{"compound": "MgPd3As2 (magnesium palladium arsenide)", "space_group": "#12", "method": "r2SCAN meta-GGA", "atomic volume [A^3/atom]": 17.1}
{"compound": "Y2IrSn4", "space_group": "Amm2", "method": "r2SCAN meta-GGA", "atomic volume [A^3/atom]": 24.9}